Compound, Theory, Result
"hexagonal 4H-SiC with Al at a doping level of 10^17.9 cm⁻³ (growth conditions: 2200 °C, anion share 1)", VASP (PBEsol with hybrid band edges), log10 of the holes per cm³ 15.78; log10 of the compensating charge per cm³ 15.06; supersaturation -1.80 eV
"WS2, doped with 10^20.7 cm⁻³ Ta, grown at 1100 °C with anion share 0.55", VASP (PBEsol with hybrid band edges), log10 of the holes per cm³ 20.70; supersaturation 0.0950 eV
"lithium-doped ZnTe with a dopant concentration of 10^20.7 cm⁻³, annealed at 500 °C after growth at 1000 °C, an anion share of 1 and a hydrogen partial pressure of 10^−1 bar", VASP (PBEsol), log10 of the holes per cm³ 20.37; acceptor level 0.0447 eV; log10 of the compensating charge per cm³ 19.46; supersaturation -0.0773 eV
"SnSe:Na (N_Na = 10^19.7 cm⁻³, T_growth = 475 °C, anion share = 1)", VASP (PBEsol with hybrid band edges), log10 of the holes per cm³ 19.70; log10 of the compensating charge per cm³ 15.03; supersaturation -0.102 eV
gallium-doped germanium grown at 800 °C with a dopant concentration of 10^19.7 cm⁻³, "HSE with exchange set by host (25% Si, 33% Ge)", log10 of the holes per cm³ 19.70; acceptor level 0.00983 eV
"GaSb:Zn (N_Zn = 10^18.87 cm⁻³, T_growth = 400 °C, anion share = 0.5)", our DFT code (r2SCAN), log10 of the holes per cm³ 18.87; log10 of the solubility per cm³ 20.52; supersaturation -0.642 eV
"GaAs:Be (N_Be = 10^15.8 cm⁻³, T_growth = 875 °C, anion share = 0.5)", VASP (PBEsol), log10 of the holes per cm³ 16.47; log10 of the compensating charge per cm³ 13.56; supersaturation -1.70 eV
gallium-doped silicon grown at 800 °C with a dopant concentration of 10^20.1 cm⁻³, VASP (PBEsol), log10 of the holes per cm³ 20.10; log10 of the compensating charge per cm³ 13.54
"GaAs–40% AlAs solid solution with 10^18 cm⁻³ Zn doping, grown at 650 °C (anion share 0.3)", our DFT code (r2SCAN), log10 of the holes per cm³ 17.84; supersaturation -0.577 eV
"GaSe:Be (N_Be = 10^17.5 cm⁻³, T_growth = 900 °C, anion share = 1)", our DFT code (r2SCAN), log10 of the holes per cm³ 16.73; log10 of the compensating charge per cm³ 14.1; supersaturation -0.279 eV
"SnS:Na (N_Na = 10^19.7 cm⁻³, T_growth = 450 °C, anion share = 1)", our DFT code (r2SCAN), log10 of the holes per cm³ 20.00; log10 of the compensating charge per cm³ 13.2; supersaturation -0.208 eV
"WSe2, doped with 10^20.56 cm⁻³ Nb, grown at 800 °C with anion share 0.3", HSE06 defect energies with mass action, log10 of the holes per cm³ 20.56; supersaturation -0.132 eV